CuAl (space group C2/m), vacancy-F pair (V_Cu–F_i), Cu vacancy at the 4i site, nearest neighbor Al at 2.38 Å, β = 125° / r²SCAN + defect scattering theory (remark: not checked against measurements) / isotropic average of the dilute-limit defect resistivity per at.%: 16.0 μΩ cm per at.% / dρ_0,a/dc (c → 0): 19.3 μΩ cm per at.% / b-axis residual resistivity per atomic percent in the dilute limit: 14.4 μΩ cm per at.% / Δρ0,c per at.% in the dilute limit: 13.0 μΩ cm per at.%
Zr on S's site in free-standing monolayer 2H-MoS2 / dielectric-dependent range-separated hybrid r²SCAN / lowest-energy charge state for a mid-gap Fermi level: 0.00 e / upper end of the range of stable charges: 1 e / most negative stable charge state: 0.00 e
SiH3Cl adsorbed on Si-terminated NbSi2(10-12) precovered with 5.2 I per nm², A = 1.53 nm² / rev-vdW-DF2 (remark: this method missed its lab check on clean surfaces; an adsorbed state may be short-lived; it binds differently on the clean surface) / ΔE_ads relative to the clean surface (positive = weaker adsorption): 0.53 eV
reaction Ru(CH2CHCHCH2)(PhEt)* + O* → Ru(CH2CHCHCH)(PhEt)* + OH* on Ru(10-15), PhEt: ethylbenzene / harmonic transition-state theory on r²SCAN+rVV10//rev-vdW-DF2 (remark: the same calculation in rev-vdW-DF2 missed its lab check on barriers; an adsorbate's ring lies on the surface, and has nearly left its metal; a lower path, on which other bonds change too, may exist; a much lower path may exist; further bonds break past the saddle) / log10 of the backward rate constant in site⁻¹ s⁻¹ at 300 °C and unit coverages: -17.2
bare hexagonal La2O3(0001), ordered monolayer of the carboxylic acid C5H10O2 (R-COOH → RCOO* + H*, R = butyl, H* on a surface anion), packing density 4.99 molecules/nm², 2 per supercell / optB88-vdW on rev-vdW-DF2 geometries (remark: this kind of calculation missed its lab check; such changes were mostly too negative; includes a rearrangement of the surface) / Φ_coated − Φ_uncoated (step in E_vac at zero band bending): -0.37 eV
Zn_Zr defect 4.6 Å beneath the Si-terminated (021) surface of ZrSi2, c shortest, b longest axis, Zn relaxes away from the substitutional position / rev-vdW-DF2 / height h of Zn above the top atoms of the bare surface: -3.41 Å / off-site displacement of Zn: 1.28 Å / shortest d(Zn–Si): 2.50 Å / shortest d(Zn–Zr): 3.04 Å / Bader effective charge of Zn: 0.13 e / maximum host-atom displacement: 0.97 Å
amorphous In-Zn oxide (In:Zn = 1:2), Zn atom (bonded to 4 O; to 5 O without the defect; 2.03 Å from the defect) at an O vacancy (charge +2; the missing O was bonded to 1 In and 3 Zn; nearest metals Zn at 2.0 Å, Zn at 2.1 Å, Zn at 2.5 Å, In at 2.8 Å and In at 2.9 Å) / r2SCAN (remark: not checked against measurements; a learned potential made the glass; includes a lasting rearrangement of the glass; without the cell's charged background, about 0.2 eV higher per unit of positive charge; with the core hole its sign may differ) / initial-state chemical shift of the Zn 1s binding energy from its mean in the defect-free film: 0.58 eV / initial-state ΔBE(Zn 1s) vs. the same atom without the defect: 0.74 eV
Al(CH3)2* dissociation to Al(CH3)* and CH3* on Al–Co-terminated CoAl(110) with an adlayer of 14.3 Al atoms nm⁻², A = 0.91 nm² / RPBE//rev-vdW-DF2 (remark: this method puts whole depositions too far uphill; an adsorbed state may be short-lived) / energy of reaction with all species adsorbed separately: -1.33 eV
4H-SiC (space group P63mc), C on Si's site next to C on Si's site, in its lowest form at each charge / HSE06 (remark: not checked against measurements) / relaxation volume in charge state +2 with the Fermi level at the valence band maximum: -15.2 Å3 / trace of the relaxation volume tensor for q = +2, EF at the CBM: -14.4 Å3 / slope of defect formation energy vs. (001) biaxial tensile strain, charge state +2, Fermi level at VBM: 297 meV/% / rate of change of the formation energy with uniaxial-stress tensile strain along [100], q = +2, Fermi energy at the valence band edge, lowest value over orientations: 20 meV/% / formation energy change per unit tensile strain under [100] uniaxial stress, highest value over orientations, q = +2, EF at the valence band maximum: 195 meV/%
the reaction Al(CH3)3* → Al(CH3)2* + CH3* on Rh(100) / r²SCAN+rVV10//rev-vdW-DF2 (remark: this method puts whole depositions too far uphill) / energy of reaction with all species adsorbed separately: -0.18 eV
rearranged amorphous SiO2 with F, one impact of a neutral 50 eV Ar atom, incident along the surface normal, aim point 0.1 Å from the topmost Si, trajectory 0.89 Å from F (0.8 Å above the top) and 0.10 Å from Si (0.4 Å below the top), T = 0 K, at peak force on the projectile / r²SCAN+rVV10 on r²SCAN geometries (remark: not checked against measurements; one trajectory, not a mean; a learned potential made the glass) / potential energy V (zero for the slab at rest with the projectile far away): 15.58 eV
gaseous SnHEt2, name: diethylhydridotin / G0W0@ωB97X-D3(BJ)//ωB97X-D3(BJ) (remark: not checked against measurements) / binding energy of occupied level 13, counted from the highest, with levels of like energy grouped: 15.5 eV / binding energy of occupied level 14, counted from the highest, with levels of like energy grouped: 15.8 eV / binding energy of occupied level 15, counted from the highest, with levels of like energy grouped: 20.1 eV / binding energy of occupied level 16, counted from the highest, with levels of like energy grouped: 24.0 eV